DFT results

At the HISS level, extra B atom at an interstitial site near the SiO₂/Si₃N₄ interface (1.1 Å into the amorphous Si3N4 from interface 2, bonded to 1 N + 2 O at charge +3, bonded to 1 N + 1 O + 1 Si at charge -1) (remark: one site in one model; includes a wider rearrangement of the stack; not converged with the cell's size; the same calculation in HSE06 missed its lab check) shows a transition level above valence band of amorphous Si3N4 (+1/-1) of 2.58 eV.